{"compound": "Pb2BiTaO6", "space_group": "I4/m", "method": "PBE", "calculated smallest direct gap [eV]": 1.837}